| Crystal | Symmetry | Case | Theory | Result |
|---|---|---|---|---|
| ZrTi3Nb2N6 (zirconium titanium niobium nitride) | P4/mmm, no. 123 | - | TPSS | density of states within about 0.4 eV of the Fermi energy 0.433 states/eV per atom |
| Pb3C2Ge | Cm, no. 8 | - | rSCAN | density of states within about 0.4 eV of the Fermi energy 0.154 states/eV per atom |
| Ag2ZnSiH8 | P3m1, no. 156 | - | AM05 | density of states within about 0.4 eV of the Fermi energy 0.132 states/eV per atom |
| ordered Zr0.25Ti0.75Si | Cc, no. 9 | (001) biaxial strain, ε = +0.75% | PBEsol | density of states within about 0.4 eV of the Fermi energy 0.419 states/eV per atom |
| ordered SnSe0.25Te1.75 | Pm, no. 6 | in the unit cell of W4SeTe7 | PBE+D3(BJ) | density of states within about 0.4 eV of the Fermi energy 0.418 states/eV per atom |
| Nb4CN3 | P3m1, no. 156 | - | r2SCAN | density of states within about 0.4 eV of the Fermi energy 0.396 states/eV per atom |
| Pb3Si3Sb8 | Pm | - | r2SCAN | density of states within about 0.4 eV of the Fermi energy 0.352 states/eV per atom |
| ordered Au2Sb0.25As0.75 | Amm2, no. 38 | - | PBE | density of states within about 0.4 eV of the Fermi energy 0.419 states/eV per atom |
| NbMo3S8 (niobium molybdenum sulfide) | Pmm2, no. 25 | shear strain of +1.5% between the [100] and [001] directions | LDA | density of states within about 0.4 eV of the Fermi energy 0.241 states/eV per atom; strain energy 1.022 meV atom⁻¹; shear stress component 1.261 GPa |
| Pt-Cu-Al compound PtCu5Al6 | Pmmm, no. 47 | - | r2SCAN | density of states within about 0.4 eV of the Fermi energy 0.212 states/eV per atom |
| Ta2Nb3TiC6 (tantalum niobium titanium carbide) | Pm, no. 6 | uniaxial [010] strain of -3.6% | r2SCAN+rVV10 | density of states within about 0.4 eV of the Fermi energy 0.322 states/eV per atom |
| Ge7C | C2/m | +2.25% biaxial strain in the (001) plane, other dimensions held | LDA | density of states within about 0.4 eV of the Fermi energy 0.108 states/eV per atom; strain energy 12.27 meV atom⁻¹; average of the two in-plane principal stresses (tension taken as positive) 4.144 GPa |
| Zr2Fe3Ge (zirconium iron germanide) | P63/mmc, no. 194 | uniaxial [0001] strain of +3% | PW91 | density of states within about 0.4 eV of the Fermi energy 0.643 states/eV per atom; near-E_F spin polarization -5.63 %; largest single-site spin moment (m_max) 1.753 μB |
| Cd3Cu2MgO6 (cadmium copper magnesium oxide) | P4mm, no. 99 | - | LDA+U | density of states within about 0.4 eV of the Fermi energy 0.284 states/eV per atom |
| WS3 (tungsten sulfide) | Imma, no. 74 | - | PBE | density of states within about 0.4 eV of the Fermi energy 0.532 states/eV per atom |
| Mo2Cu | P-3m1 | - | PW91 | density of states within about 0.4 eV of the Fermi energy 0.938 states/eV per atom |